First-principles data

Q: What does r2SCAN+SOC give for a neutral N vacancy (site 1 of 5) in Ti2W4CN5 (space group P3m1) (48-atom cell)?
A: The DOS within ~0.4 eV of E$_{F}$ is 0.370 states/eV per atom.

Q: What does PBEsol give for Sc$_{6}$Sn$_{2}$Ge (space group P31m)?
A: The DOS within ~0.4 eV of E$_{F}$ is 1.324 states/eV per atom.

Q: What does r2SCAN give for the point defect Zn$_\text{Mg}$ (next to 6 Mg and 8 Sc) in Mg$_{5}$Sc$_{6}$Al (space group Cmmm) (sublattice concentration 1/15)?
A: The DOS within ~0.4 eV of E$_{F}$ is 0.870 states/eV per atom.

Q: What does r2SCAN give for the point defect Si$_\text{Sb}$ (site 2 of 2) in La$_{4}$Sb$_{3}$Bi (space group I4/mmm) (sublattice concentration 1/12)?
A: The DOS within ~0.4 eV of E$_{F}$ is 0.320 states/eV per atom.